DFT results

Task: estimate the PBEsol result for the (101) surface of tetragonal WSi2 (I4/mmm) (8.9 Å film).
Answer: E_surf 2.4 J/m²